DFT results

Zr₄InSiN₂ in P6̄m2, no. 187 by PET-OMat-S (machine-learned potential) -> ΔHf -1.15 eV per atom
K2TlInO4 in P2/m by GGA-PBEsol -> ΔHf -1.37 eV per atom